{"compound": "InGaAl3Sb5", "space_group": "R3m", "system": "(11-20) surface, 8.8 Å film", "method": "SCAN+rVV10", "calculated energy gap [eV]": 0.86}
{"compound": "Nb6Mo5Mn", "space_group": "Immm", "system": "(001) surface, 6.7 Å film", "method": "WC", "calculated energy gap [eV]": 0.00}